Ag2ZnSiTe4 [I-42m] by MACE-MPA-0 (machine-learned potential) => lowest zone-center optical phonon frequency (negative if imaginary) 37.59 cm⁻¹
Hf4GaGeC2 [P-6m2] by PET-MAD-S 1.6 (machine-learned potential) => lowest zone-center optical phonon frequency (negative if imaginary) 58.40 cm⁻¹
AgZrPd2 [P63/mmc] by hybrid DFT (HSE06) => lowest zone-center optical phonon frequency (negative if imaginary) 37.81 cm⁻¹
InGaAlSb3 [Cm], uniaxial [001] strain of +3%, laterally clamped by SevenNet-0 (machine-learned potential) => lowest zone-center optical phonon frequency (negative if imaginary) 49.23 cm⁻¹